- ordered BaZr0.5Ti0.5O3 (#123): PET-MAD-S 1.6+D3(BJ) (machine-learned potential) energy of mixing from BaTiO3 and BaZrO3 in the Pm-3m structure 9.421 meV/atom